DFT results

crystal  symmetry  case  functional  remark  E_vac − E_VBM (semilocal DFT) [eV]  semilocal EA [eV]  measured
Cs6Rb8Si4Te3F24 (0001)  No. 166  -  r²SCAN  about 0.6 eV more on a face of like energy  2.82  0.29  -
VF4  P21/c  (100) surface  r2SCAN+rVV10  -  8.41  6.90  -
InBrCl2 (110)  No. 15  -  r2SCAN+rVV10  -  8.14  4.61  -
Rb6NaLa3Th2O12 (010)  No. 58  -  r²SCAN  -  1.80  -2.21  -
Ge3Se5F2 (010)  No. 20  -  r2SCAN+rVV10  -  7.42  5.42  -
ScRhTe  F-43m  (110) surface, atoms: as cut  r2SCAN+rVV10  -  3.74  2.88  -
ZnMnF6 (01-12)  No. 148  -  r2SCAN+rVV10  -  9.76  6.74  -
Mg2ZnO3 (001)  No. 71  -  r²SCAN  -  5.09  1.46  -
Sr5LaAlHf3Ge2O18 (110)  No. 8  against: GaN  r²SCAN  from the mean of two unlike faces  6.15  1.27  -
InGaS3 (010)  No. 36  -  r2SCAN+rVV10  -  6.97  4.72  -
RbNa2Sc2InO6 (0001)  No. 194  -  r²SCAN  -  1.18  -2.13  -
NiTiF8 (001)  No. 62  -  r2SCAN+rVV10  a learned potential puts a cut that couldn't be used 0.08 J/m² lower  10.50  8.93  -
Al8CON6 (110)  No. 31  -  r²SCAN  -  5.66  1.38  -
Pb2OIF  Cmme  (100) surface, against: water  r2SCAN+rVV10  about 0.9 eV less on a face of like energy  6.77  4.28  -
RbNaLiAlAs2 (100)  No. 57  -  r2SCAN+rVV10  -  1.63  -0.50  -
wurtzite-derived BeSiN2 (010)  -  atoms: as cut  r²SCAN  -  6.45  0.65  -
PbSn3O8 (110)  No. 15  -  r2SCAN+rVV10  -  7.67  6.47  -
Cs2Y2OF6 (001)  No. 71  -  r²SCAN  -  5.21  0.29  -
ZnS (010)  No. 63  -  r2SCAN+rVV10  -  6.38  3.79  ZnS (phase not stated): ionisation energy 7.5 eV (photothreshold), electron affinity 4 eV
CsTbTeCl2 (101)  No. 62  against: Si  r2SCAN+rVV10  4f levels left out  4.69  2.58  -
BiSc2SbO8 (010)  No. 8  -  r2SCAN+rVV10  -  7.78  6.89  -
PbNb2Mo4S12 (010)  No. 58  against: TiO2  r2SCAN+rVV10  -  4.61  3.69  -
Ba3TeO6 (01-12)  No. 148  -  r2SCAN+rVV10  about 1.0 eV less on a face of like energy  4.09  0.78  -
InNHCl (0001)  No. 164  -  r2SCAN+rVV10  -  7.47  5.10  -